DFT results

[PBEsol+D3] Al₂BrP (R3m): mh* (harmonic average over directions) = 0.354 m_0
[DFT (LDA)] ordered W₀.₇₅Mo₀.₂₅Se₁.₅Te₀.₅ (P3m1), (0001) plane strained biaxially by -1.5%: mh* (harmonic average over directions) = 1.077 m_0